Simulation summary

Within DFT-HSE06, N on O's site near the interface of amorphous HfO2 on amorphous SiO2 (0.7 Å into the amorphous HfO2 from interface 1, at a site bonded to 1 Hf + 1 Si) (remark: one site in one model; this method missed its lab check) is found to have an a_iso (14N, atom with the most spin, q = 0) of 24.0 MHz. Within DFT-HSE06, a Ga vacancy near the interface of HfO2 on GaN(0001) (6.1 Å into the GaN from interface 1, the Ga face, (0001), of GaN against HfO2, at a site bonded to 4 N) (remark: one site in one model; this method missed its lab check) is found to have an a_iso (14N, atom with the most spin, q = -2) of 35.4 MHz. Within DFT-HSE06, the N_O substitutional defect near the Al2O3/Al0.25Ga0.75N(0001) interface (0.7 Å into the amorphous Al2O3 from interface 1, the Ga face, (0001), of Al0.25Ga0.75N against Al2O3, at a site bonded to 2 Al + 1 Ga) (remark: one site in one model; this method missed its lab check) is found to have an a_iso (14N, atom with the most spin, q = 0) of 23.5 MHz.